Calculated properties

When the neutral complex [CrO₃(C₂H₅NO₂)] in water (tetrahedral, singlet, ligand bound by 1 carboxyl O, protonated at amine N; ligand, in any protonation state: glycinate) is calculated with ωB97M-V/SMD//B3LYP-D4 with no outer waters, the intrinsic atomic orbital charge on Cr is 1.42 e, the intrinsic atomic orbital charge on the glycinate ligand is 0.39 e, the mean intrinsic atomic orbital charge per oxo ligand is -0.60 e and the intrinsic atomic orbital charge on the most positive H is 0.398 e.
We ran ωB97M-V/SMD//B3LYP-D4 with no outer waters on aqueous-phase [Cr(C₂H₅O₇P₂)(OH)(H₂O)₃]− (octahedral, quartet, ligand bound by 2 phosphoryl O, protonated at alcohol O and phosphoryl O; ligand, in any protonation state: 1-hydroxyethane-1,1-diphosphonate) and found that its intrinsic atomic orbital charge on Cr is 1.51 e, its intrinsic atomic orbital charge on the 1-hydroxyethane-1,1-diphosphonate ligand is -2.38 e, its intrinsic atomic orbital charge on the hydroxide ligand is -0.51 e, its mean intrinsic atomic orbital charge per water ligand is 0.13 e, its intrinsic atomic orbital charge on the most positive H is 0.441 e and its spin population on Cr is 2.91.